Simulation summary

We ran HSE06 on r²SCAN geometries on an In atom (bonded to 4 O; 3.10 Å from the defect) at an O vacancy (charge +2; the missing O was bonded to 3 In and 1 Ga; nearest metals In at 2.2 Å, Ga at 2.2 Å, In at 2.4 Å, In at 2.7 Å and Zn at 3.0 Å) in amorphous In-Ga-Zn oxide (In:Ga:Zn = 4:1:1) (remark: such values missed their lab check, which had only other elements; a learned potential made the glass; includes a lasting rearrangement of the glass) and found that its nuclear quadrupole interaction constant C_Q(¹¹⁵In) is -70 MHz. When the reaction Si-C + NH3 → Si-NH2 + H-C of one molecule with one Si-C bond in a-SiC:H (42 at.% H, Si40C44H60) (at one 1.88 Å bond picked as typical, with the attacked Si bonded to 4 C, and the leaving C to 2 H and 2 Si at angles of 107°, 108° and 111° to the bond, before the molecule comes) is calculated with r²SCAN+rVV10 (remark: the glass is a bond-switching model), the q_Bader(attacked Si) is 2.72 e and the AIM charge on the departing carbon atom is -1.46 e. We ran RPBE at r²SCAN's lattice on the H_i–O_N pair in wurtzite GaN (charge 0, Cs symmetry, local vibrational mode: the 3rd highest of 4) and found that its harmonic frequency ω is 1096 cm-1. When gaseous VCl4⁺ (singlet, cation of: vanadium tetrachloride) is calculated with ωB97X-D3(BJ), the central atom–ligand distance d(V–Cl) is 2.043 Å, the Cl-V-Cl bond angle (min.) is 109 ° and the θ_max(Cl–V–Cl) is 110 °. When a free-standing (100) slab of monoclinic (P21/c) Hf0.5Zr0.5O2 with 6 cation layers (alternating Hf and Zr planes, 1 H2O adsorbed per 27 Å² cell on each surface) is calculated with one-shot HSE06 on r²SCAN+rVV10 orbitals and geometries (remark: not checked against measurements), the energy above the monoclinic bulk (space group P21/c), with H2O referenced to the free molecule at 0 K is 210.1 meV per cation. When the H_i–Sr_Hf pair in monoclinic HfO2 (net magnetization 1 μB (q = -2), 0 μB (q = -3)) is calculated with DD-r²SCAN (remark: one charge is never the lowest (negative U); the pair isn't bound at some charges; such values missed their lab check), the vertical transition energy for radiative electron capture, initial charge state -2 is 0.98 eV and the vertical optical ionization energy, electron to the conduction band, initial charge state -3 is 5.00 eV. We ran RPBE//rev-vdW-DF2 on AlH2(N(CH3)2) adsorbed on Al/Ir-terminated IrAl(110) (remark: the same calculation in rev-vdW-DF2 missed its lab check on binding energies; a bond is so stretched that an adsorbate may be little more than its pieces) and found that its adsorption free energy in the harmonic approximation at 200 °C and 10 Pa is -1.77 eV, its adsorption free energy in the harmonic approximation at 300 °C and 10 Pa is -1.51 eV and its adsorption free energy in the harmonic approximation at 400 °C and 10 Pa is -1.27 eV. We ran PBE0-D3(BJ)//ωB97X-D3(BJ) on the gas-phase dissociative ionization e⁻ + BMe2(SiCl3) → BMe(SiCl3)⁺ + CH3 + 2 e⁻ (remark: not checked against measurements) and found that its minimum energy thermochemically required for the reaction at 0 K is 11.31 eV.